Simulation summary

CrAl₁₂ (#204) | PBEsol+DMFT | maximum long-time d-shell magnetic moment in the paramagnetic phase 0.311 Bohr magnetons | largest instantaneous d-shell magnetic moment 1.974 Bohr magnetons | quasiparticle mass enhancement 1.083